Simulation summary

Compound; Space group; Theory; Mean interband ε2 from 800 to 2500 nm
Au5In2; C2/m; r²SCAN; 52
ScHfRuZn; P4mm; r²SCAN; 15
IrPtB; P21/m; r²SCAN; 47
Cu4AuAl; C2/m; r²SCAN; 24
Pt2SbS6; C2/m; r2SCAN+rVV10; 4.1
Zr4In5Ga2; P2/m; r²SCAN; 34
Sr2Mg4InGe3; P-4m2; r²SCAN; 11
Ca2Zn2Sn3; Cmcm; r²SCAN; 27